Simulation summary

r2SCAN gives Si (Fd-3m) (in tension along [100], other stresses relaxed) a dilatation at 30% applied strain in tension of 16.0 % and a dilatation at 32.5% applied strain in tension of 13.7 %. r2SCAN predicts that NiAl (Pm-3m) (under a constant hydrostatic tension of 2 GPa, in tension along [111], other stresses relaxed, stress and strain counted from the hydrostatic state) (remark: past the first instability in r2SCAN) has a dilatation at 12.5% applied strain in tension of 7.3 %, a dilatation at 15% applied strain in tension of 8.6 %, a dilatation at 17.5% applied strain in tension of 9.8 %, a dilatation at 20% applied strain in tension of 11.1 %, a dilatation at 22.5% applied strain in tension of 12.3 % and a dilatation at 25% applied strain in tension of 13.6 %.